Simulation summary

scheelite scandium vanadate, substitutional magnesium on the scandium site (Mg_Sc) by HSE06 hybrid DFT → trap level Et − Ev (1+/1−) 1.05 eV, trap depth Ec − Et (1+/1−) 2.93 eV
ScAgBaSe3 (space group No. 11), substitutional fluorine on the selenium site (FSe), Wyckoff position 2e at (0.54, 0.25, 0.36) by HSE06 hybrid DFT → trap level Et − Ev (1+/0) 1.39 eV, trap depth Ec − Et (1+/0) 0.03 eV